DFT results

| Compound | Space group | System | Theory | Remark | E_form [eV] |
|---|---|---|---|---|---|
| HfSiC2 | No. 160 | neutral antisite Si on the C sublattice (next to 3 Hf and 1 Si), 28-atom cell, from the pure elements | DFT-PBEsol | doubtful: a label or description may not fit the structure that was computed | 1.60 |
| Ge3Si3N8 | No. 146 | neutral N vacancy (next to 3 Si), 28-atom cell, from the pure elements | DFT-PBE | doubtful: it includes the strain energy of another functional's geometry | 5.10 |
| AlZr3Ti2 | No. 155 | neutral Ti vacancy, 24-atom cell, from the pure elements | DFT-PBE | doubtful: it includes the strain energy of another functional's geometry | 1.44 |
| Ga3Sb2As | No. 44 | neutral H at an interstitial site, 30-atom cell, from the pure elements | DFT-PBE | doubtful: it includes the strain energy of another functional's geometry | 1.63 |
| CrMoS2Se2 | No. 156 | neutral antisite Se on the S sublattice (next to 3 Cr), 24-atom cell, from the pure elements | DFT (LDA) | doubtful: it includes the strain energy of another functional's geometry | 0.45 |
| Mo2SeTe3 | No. 156 | neutral Se vacancy, 24-atom cell, from the pure elements | rev-vdW-DF2 | - | 3.43 |
| NbWAl6 | P4/mmm | neutral Nb-on-Al antisite (next to 8 Al, 2 Nb and 2 W), 32-atom cell, from the pure elements | DFT (LDA) | doubtful: it includes the strain energy of another functional's geometry | 1.07 |
| alpha-quartz silica | No. 152 | neutral O vacancy, 27-atom cell, O-rich | PBE+D3 | doubtful: it includes the strain energy of another functional's geometry | 5.46 |
| ZnCd2Mg2Te5 | No. 8 | neutral antisite Zn on the Cd sublattice (site 1 of 2), 30-atom cell, from the pure elements | PET-OMat-S (machine-learned potential) | - | 0.04 |
| MoWS2Se2 | No. 187 | neutral antisite Se on the S sublattice, 24-atom cell, from the pure elements | DFT-PBEsol | doubtful: it includes the strain energy of another functional's geometry | 0.55 |
| PbSiGe2 | No. 31 | neutral Pb vacancy, 32-atom cell, from the pure elements | DFT (r2SCAN) | - | 1.86 |
| L10 PdPt | - | neutral antisite Pd on the Pt sublattice, under -0.5% of biaxial strain in the (001) plane, 32-atom cell, Pd-rich | PET-MAD-S 1.6 (machine-learned potential) | - | -0.12 |